HSE06 hybrid DFT predicts that substitutional Ca on the Al site adjacent to an Al-site vacancy (Ca_Al–V_Al) in sapphire (Al₂O₃) (charge -3, spin 1/2, about C1 symmetry, nucleus: Al with 6 O at 1.82 to 1.97 Å, 3.86 Å from the atom with the most spin) (remark: the isotropic part lacks core polarization) has an isotropic ²⁷Al hyperfine coupling a of 15.1 MHz and an axial ²⁷Al hyperfine coupling b (A∥ = a + 2b) of 3.85 MHz.

DD-PBE0 on HSE06 geometries predicts that substitutional Ca on the Al site adjacent to substitutional Ca on the Al site (Ca_Al–Ca_Al) in AlN (charge 0, spin 1, about C1 symmetry, nucleus: Al with 4 N at 1.85 to 1.95 Å, 4.93 Å from the atom with the most spin) (remark: the isotropic part lacks core polarization) has an isotropic ²⁷Al hyperfine coupling a of -10.1 MHz and an axial ²⁷Al hyperfine coupling b (A∥ = a + 2b) of 0.46 MHz.